| formula | case | theory | remark | result |
|---|---|---|---|---|
| the gas-phase reaction InEt3 → InHEt2 + C2H4 | - | r²SCAN-D4//PBE0-D3(BJ) | not checked against measurements | one-step activation enthalpy at 298 K 122.8 kJ/mol |
| gas-phase reaction MoOF4 + cyclo[NHSiH2NHSiH2] → MoO(NHSiH2NHSiH2F)F3 | second reactant: a molecular model of a silazane ring of two Si; surface modeled: silicon nitride | CCSD(T)//ωB97X-D3(BJ) | not checked against measurements; a structure keeps a stray imaginary mode; its basis overbinds saddles with such heavy atoms, so the barrier is probably too low | activation enthalpy ΔH‡ at 298 K for the singlet pathway from isolated reactants -50.3 kJ/mol |
| gas-phase reaction Hf(NHiPr)(NMe2)3 → Hf(NH2)(NMe2)3 + propene | - | ωB97M(2)//PBE0-D3(BJ) | not checked against measurements | one-step activation enthalpy at 298 K 289.3 kJ/mol |
| gas-phase reaction TiCpH(OMe)2 → TiCp(OMe) + MeOH | - | r²SCAN-D4//PBE0-D3(BJ) | not checked against measurements; the saddle lies below the separated products; the products need a change of spin | one-step activation enthalpy at 298 K 226.6 kJ/mol |
| gas-phase reaction Si(CH3)2(N(CH3)2)2 + Si(OH)2(OSiH3)2 → Si(CH3)2(N(CH3)2)(OSi(OH)(OSiH3)2) + HN(CH3)2 | second reactant: a molecular model of a geminal silanol; surface modeled: silica | PW6B95-D3(BJ)//ωB97X-D3(BJ) | not checked against measurements; part of the path wasn't followed, so the barrier may be higher | activation enthalpy ΔH‡ at 298 K for the singlet pathway from isolated reactants 17.7 kJ/mol |
| gas-phase reaction between MoO2Br2 and N2H4 yielding the addition product MoO(NH2NH)(OH)Br2 | - | PW6B95-D3(BJ)//ωB97X-D3(BJ) | not checked against measurements | activation enthalpy ΔH‡ at 298 K for the singlet pathway from isolated reactants 53.6 kJ/mol |
| gas-phase reaction CH3C(NH)NH2 → CH3CN + NH3 | - | ωB97M-V//PBE0-D3(BJ) | this method missed its lab check on main-group barriers | ΔH‡(298 K), single step 263.0 kJ/mol |
| gas-phase reaction SiH3(vinyl) → SiH4 + C2H2 | - | ωB97M-V//PBE0-D3(BJ) | not checked against measurements | one-step activation enthalpy at 298 K 385.3 kJ/mol; ΔG‡ (298 K, 1 bar), one step 382 kJ/mol; ΔG‡ (500 K, 1 bar), one step 380 kJ/mol; ΔG‡ (700 K, 1 bar), one step 378 kJ/mol |
| SiF4 + Al(CH3)3 → SiF3CH3 + Al(CH3)2F (gas-phase ligand exchange) | - | ωB97M-V//ωB97X-D3(BJ) | not checked against measurements | activation enthalpy ΔH‡ at 298 K for the singlet pathway from isolated reactants 22.1 kJ/mol |
| gas-phase reaction SiCl(CH3)3 + B(OH)(OSiH3)2 → Si(CH3)3(OB(OSiH3)2) + HCl | second reactant: a molecular model of boron's hydroxyl; surface modeled: silica | PBE0-D3(BJ)//ωB97X-D3(BJ) | not checked against measurements | activation enthalpy ΔH‡ at 298 K for the singlet pathway from isolated reactants 120.4 kJ/mol |
| gas-phase reaction W(OiPr)6 → W(OH)(OiPr)5 + propene | - | PBE0-D3(BJ) | not checked against measurements | one-step activation enthalpy at 298 K 231.8 kJ/mol; single-step entropy of the transition state relative to the reactants at 298 K and 1 bar 17 J/(mol K) |
| the gas-phase reaction CrO2Cl2 + H2O → CrO2Cl(OH) + HCl | - | CCSD(T)//PBE0-D3(BJ) | not checked against measurements; the program warned about an electronic state; the barrier from the reactants' complex may be much higher | enthalpy of activation at 298 K (one step, relative to separated reactants) 75.7 kJ/mol |
| gas-phase reaction between MoO2Cl2 and NH3 yielding the addition product MoO(NH2)(OH)Cl2 | - | r²SCAN-D4//ωB97X-D3(BJ) | not checked against measurements | activation enthalpy ΔH‡ at 298 K for the singlet pathway from isolated reactants 81.1 kJ/mol |
| the gas-phase reaction Zn(OtBu)2 → Zn(OH)(OtBu) + Me2C=CH2 | - | PBE0-D3(BJ) | not checked against measurements | one-step activation enthalpy at 298 K 241.0 kJ/mol; single-step entropy of the transition state relative to the reactants at 298 K and 1 bar 18 J/(mol K) |
| MoF6 + SiH2I2 → MoF5I + SiH2FI (gas-phase ligand exchange) | - | r²SCAN-D4//ωB97X-D3(BJ) | not checked against measurements | activation enthalpy ΔH‡ at 298 K for the singlet pathway from isolated reactants 89.3 kJ/mol |
| gas-phase oxidative addition Rh(MeCp) + H2O → RhH(MeCp)(OH) | - | PBE0-D3(BJ)//ωB97X-D3(BJ) | the same calculation in ωB97M-V missed its lab check on activation energies | activation enthalpy ΔH‡ at 298 K for the singlet pathway from isolated reactants 19.3 kJ/mol |
| gas-phase reaction Nb(OEt)5 + H2O → Nb(OH)(OEt)4 + EtOH | - | r²SCAN-D4//PBE0-D3(BJ) | not checked against measurements; the saddle lies below the separated products; the reactants first form a complex; the barrier from the reactants' complex may be much higher | enthalpy of activation at 298 K (one step, relative to separated reactants) -27.8 kJ/mol |
| gas-phase reaction SiF(CH3)3 → SiF(CH2)(CH3) + CH4 | - | optB88-vdW//PBE0-D3(BJ) | the same calculation in ωB97M-V missed its lab check on main-group barriers | ΔH‡(298 K), single step 344.3 kJ/mol |
| reaction CpNi(C3H5)(g) + SiH2Cl2(g) → CpNiH(g) + SiHCl2CH2CHCH2(g) | - | ωB97M-V//ωB97X-D3(BJ) | not checked against measurements; the saddle lies below the separated products | activation enthalpy at 298 K relative to the separated reactants on the triplet surface 71.8 kJ/mol |
| gas-phase reaction SiMe3Et → SiHMe3 + C2H4 | - | ωB97M-V//PBE0-D3(BJ) | not checked against measurements | one-step activation enthalpy at 298 K 377.9 kJ/mol; ΔG‡ (298 K, 1 bar), one step 380 kJ/mol; ΔG‡ (500 K, 1 bar), one step 382 kJ/mol; ΔG‡ (700 K, 1 bar), one step 384 kJ/mol |
| gas-phase reaction VCp2 + HF → VCpF + CpH | - | ωB97M(2)//PBE0-D3(BJ) | not checked against measurements; the saddle lies below the separated products; the barrier from the reactants' complex may be much higher | enthalpy of activation at 298 K (one step, relative to separated reactants) 77.7 kJ/mol |
| Ti(CH3)Cl3 + Si2H6 → TiHCl3 + CH3SiH2SiH3 (gas-phase ligand exchange) | - | ωB97M-V//ωB97X-D3(BJ) | not checked against measurements | activation enthalpy ΔH‡ at 298 K for the singlet pathway from isolated reactants 121.4 kJ/mol |
| gas-phase ligand exchange SiH3N(CH3)2 + SiH3N(CH3)2 → SiH2(N(CH3)2)2 + SiH4 | - | PBE0-D3(BJ)//ωB97X-D3(BJ) | not checked against measurements | activation enthalpy ΔH‡ at 298 K for the singlet pathway from isolated reactants 58.3 kJ/mol |
| protolytic cleavage of a ligand from TaF5 by CH3CH(CH3)OH yielding Ta(CH3CH(CH3)O)F4 and HF in the gas phase | - | ωB97M-V//ωB97X-D3(BJ) | this method missed its lab check on activation energies; the saddle lies below the separated products | activation enthalpy ΔH‡ at 298 K for the singlet pathway from isolated reactants -19.2 kJ/mol |
| gas-phase reaction SnMe3(vinyl) → SnHMe3 + C2H2 | - | CCSD(T)//PBE0-D3(BJ) | not checked against measurements | one-step activation enthalpy at 298 K 333.4 kJ/mol |
| gas-phase reaction SiMe3(NC4H8) + H2O → SiMe3(OH) + pyrrolidine | NC4H8: pyrrolidino | PBE0-D3(BJ) | not checked against measurements; the barrier from the reactants' complex may be much higher | enthalpy of activation at 298 K (one step, relative to separated reactants) 73.9 kJ/mol; entropy of the transition state relative to the separated reactants at 298 K and 1 bar, single step -165 J/(mol K) |
| gas-phase reaction WF6 + cyclo[OSiH2OSiH2OSiH2] → W(OSiH2OSiH2OSiH2F)F5 | second reactant: a molecular model of a siloxane ring of three Si; surface modeled: silica | PBE0-D3(BJ)//ωB97X-D3(BJ) | not checked against measurements; part of the path wasn't followed, so the barrier may be higher | activation enthalpy ΔH‡ at 298 K for the singlet pathway from isolated reactants 75.2 kJ/mol |
| gas-phase reaction Ta(NEt)(OiPr)3 → Ta(NEt)H(OiPr)2 + Me2CO | - | CCSD(T)//PBE0-D3(BJ) | not checked against measurements; the saddle lies below the separated products | one-step activation enthalpy at 298 K 191.7 kJ/mol |
| the gas-phase reaction BiH2Cl → BiH + HCl | - | ωB97M(2)//ωB97M-V | not checked against measurements; the products need a change of spin | one-step activation enthalpy at 298 K 144.3 kJ/mol |
| gas-phase reaction La(NEtMe)3 + H2O → La(NEtMe)2(OH) + HNEtMe | - | ωB97M-V | not checked against measurements; the saddle lies below the separated products; the reactants first form a complex; the barrier from the reactants' complex may be much higher | enthalpy of activation at 298 K (one step, relative to separated reactants) -81.0 kJ/mol; ΔG‡ (298 K, 1 bar), one step, relative to separated reactants -37 kJ/mol; ΔG‡ (500 K, 1 bar), one step, relative to separated reactants -5 kJ/mol; ΔG‡ (700 K, 1 bar), one step, relative to separated reactants 26 kJ/mol; entropy of the transition state relative to the separated reactants at 298 K and 1 bar, single step -148 J/(mol K) |
| the gas-phase reaction ZnCl2 + H2S → ZnCl(SH) + HCl | - | CCSD(T)//PBE0-D3(BJ) | not checked against measurements; the barrier from the reactants' complex may be much higher | enthalpy of activation at 298 K (one step, relative to separated reactants) 30.9 kJ/mol |
| gas-phase reaction Ti(NMe2)4 → TiH(NMe2)3 + MeN=CH2 | - | ωB97M(2)//PBE0-D3(BJ) | not checked against measurements | one-step activation enthalpy at 298 K 197.1 kJ/mol |